Simulation summary

1. β-Si3N4 (P63/m), interstitial iron atom, charge +1, spin 3/2, about S6 symmetry, nucleus: N with 3 Si at 1.75 to 1.76 Å, 2.44 Å from the atom with the most spin, mean of 6 alike: hybrid DFT (HSE06) site-projected net spin of p character (PAW sphere) 0.009 electrons
2. α-quartz SiO2 (P3221), Cu on Si's site, charge -1, spin 1, about C2 symmetry, nucleus: O with 1 Si at 1.58 Å and 1 Cu at 1.81 Å, 1.81 Å from the atom with the most spin, mean of 2 alike: hybrid DFT (HSE06) site-projected net spin of p character (PAW sphere) 0.131 electrons